Simulation summary

At the r²SCAN level, ZrSi4 (Cmcm) shows a formation energy per atom of -0.22 eV atom⁻¹.